Calculated properties

## 3C-SiC (F-43m) at a substitutional B doping level of 7.6×10²⁰/cm³ (1.56% of Si sites), periodic charge-neutral doping, pristine r2SCAN lattice constants, SOC not included
LAK on r²SCAN geometries results
remark: not checked against measurements
computed band gap of the undoped host: 2.134 eV

## R3m γ-InSe with 6.25% As_Se (As concentration 1.1×10²¹ cm⁻³), bulk layered crystal, periodic neutral dopants, site beside 3 In (lower half of its layer, along z), undoped r2SCAN+rVV10 lattice, site symmetry 3m, no SOC
LAK on r²SCAN+rVV10 geometries results
remark: not checked against measurements
computed band gap of the undoped host: 1.149 eV

## 2H-MoSe₂:Sn (P63/mmc, [Sn] = 6.7×10²⁰ cm⁻³, 4.17% of Mo sites), bulk layered host at its undoped r2SCAN+rVV10 lattice constants, regularly spaced neutral dopants, without spin-orbit effects
LAK on r²SCAN+rVV10 geometries results
remark: not checked against measurements
computed band gap of the undoped host: 1.062 eV

## Mg-substituted SiGe (F-43m, 3.12% Mg occupancy on the Ge site, 7.3×10²⁰ cm⁻³), long-range-ordered alloy, regularly spaced neutral dopants, constrained to the pristine r2SCAN cell, no SO coupling
DFT-r2SCAN results
remark: not checked against measurements
computed band gap of the undoped host: 0.774 eV

## V-substituted 2H-WSe₂ (P63/mmc, 12.5% of the W sublattice, 2.0×10²¹ dopants/cm³), bulk layered host at its undoped r2SCAN+rVV10 lattice constants, regularly spaced neutral dopants, without spin-orbit effects
r²SCAN on r²SCAN+rVV10 geometries results
remark: not checked against measurements
computed band gap of the undoped host: 1.136 eV

## hexagonal InN (P63mc) in which Ge substitutes for 1.39% of the In (dopant concentration 4.5×10²⁰ cm⁻³), periodic charge-neutral doping, pristine r2SCAN lattice constants, SOC not included
LAK on r²SCAN geometries results
remark: not checked against measurements
computed band gap of the undoped host: 0.345 eV

## α-Ga₂O₃ (R-3c) containing 1.3×10²¹ cm⁻³ substitutional Sn on Ga sites (3.12% site fraction), periodic charge-neutral doping, pristine r2SCAN lattice constants, SOC not included
DFT-r2SCAN results
remark: not checked against measurements
computed band gap of the undoped host: 3.513 eV

## MgZnO₂ in space group Pmc2₁ with 1.56% F substitution on the O sublattice, 6.6×10²⁰ cm⁻³, ordered alloy, periodic array of neutral dopants, site beside 2 Mg and 2 Zn, at the undoped r2SCAN lattice, site symmetry m, no spin-orbit coupling
TASK on r²SCAN geometries results
remark: not checked against measurements
computed band gap of the undoped host: 3.782 eV

## tantalum-doped rutile GeO₂ (P42/mnm), 6.25% Ge-site substitution, 2.2×10²¹ cm⁻³, periodic charge-neutral doping, pristine r2SCAN lattice constants, SOC not included
HSE06 on r²SCAN geometries results
remark: not checked against measurements
computed band gap of the undoped host: 3.719 eV